DFT results

Task: estimate the r2SCAN meta-GGA result for helium trapped by the aluminum vacancy in intermetallic RhAl (Pm-3m) (He next to 8 Rh and 6 Al).
Answer: vibrational energy ħω of He in the fixed host (lowest of three modes) 60 meV, vibrational energy ħω of He in the fixed host (middle of three modes) 60 meV and vibrational energy ħω of He in the fixed host (highest of three modes) 60 meV

Task: estimate the r2SCAN meta-GGA result for helium trapped by the aluminum vacancy in intermetallic Ru₂Al₃ (I4/mmm) (the lowest of the inequivalent Al sites, He next to 9 Al and 5 Ru).
Answer: vibrational energy ħω of He in the fixed host (lowest of three modes) 53 meV, vibrational energy ħω of He in the fixed host (middle of three modes) 53 meV and vibrational energy ħω of He in the fixed host (highest of three modes) 63 meV